First-principles data

crystal & system & theory & remark & result \\
\hline
perovskite compound CdHfO3 & fully optimized at 0 GPa, R3c space group & r2SCAN+rVV10 & not checked against measurements & share of O in the valence band edge 0.88; share of Cd in the valence band edge 0.11; share of Cd in the conduction band edge 0.43; share of O in the conduction band edge 0.33; share of Hf in the conduction band edge 0.24 \\
bare Ru(0001) & ordered monolayer of the alcohol C8H18O (R-OH → RO* + ½ H2, R = octyl), 5.29 molecules per nm², 1 per cell & BEEF-vdW on rev-vdW-DF2 geometries & this kind of calculation missed its lab check; such changes were mostly too negative & change in work function on coating -2.02 eV \\